DFT results

When substitutional W on the Zr site (WZr) in m-ZrO$_2$ (charge 0, spin 1, about C1 symmetry, nucleus: Zr with 7 O at 2.05 to 2.28 Å, 3.44 Å from the atom with the most spin) is calculated with HSE (remark: hardly checked against measurements for such a metal; the isotropic part is numerically unsure by about 3 MHz; the isotropic part lacks core polarization), the isotropic ⁹¹Zr hyperfine coupling a is -4.88 MHz.